Rb2Cd2O3 (P21/c) | r²SCAN | E_form: -1.26 eV per atom
tetragonal ordered TlBr0.5Cl0.5 (#109) | r2SCAN+rVV10 | E_form: -1.06 eV per atom
monoclinic Cs3CoO4 (#12) | r2SCAN+U | E_form: -1.32 eV per atom
monoclinic Ca2Zr3O8 (#6), spin polarisation off | r²SCAN | E_form: -3.58 eV per atom
triclinic ordered HgPdSe1.5S0.5 (#1) | optB86b-vdW | E_form: -0.23 eV per atom
Li5AgNb4O8 (R-3m) | r²SCAN | E_form: -2.32 eV per atom
KCu4As2 (R-3m) | r²SCAN | E_form: -0.23 eV per atom
TcCl3 (R-3c) | r²SCAN | E_form: -0.86 eV per atom
Cs2UO2Br4 (P21/c) | r2SCAN+rVV10 | E_form: -2.29 eV per atom
tetragonal zircon bismuth vanadium tetraoxide | r2SCAN+rVV10 | E_form: -2.15 eV per atom
orthorhombic Ti2NbRh3As3 (#44) | r²SCAN | E_form: -0.83 eV per atom
trigonal YCuZnP2 (#156) | r2SCAN+rVV10 | E_form: -0.92 eV per atom